First-principles data

Within SevenNet-0 (machine-learned potential), hexagonal Pd8Ta3Si [P-6m2, No. 187] (remark: without LO-TO splitting) is found to have a top zone-centre optical mode of 221 1/cm.
Within DFT-PBEsol, cubic Mo6PtAl [Pm-3, No. 200] (remark: without LO-TO splitting) is found to have a top zone-centre optical mode of 337 1/cm.
hexagonal ordered In0.5Ga0.5Se [P6_3mc, No. 186] was studied in PET-OMat-S+D3(BJ) (machine-learned potential) (remark: without LO-TO splitting), where its top zone-centre optical mode equals 261 1/cm.
Within DFT-PBE, half-Heusler ZrCoAs (remark: without LO-TO splitting) is found to have a top zone-centre optical mode of 245 1/cm.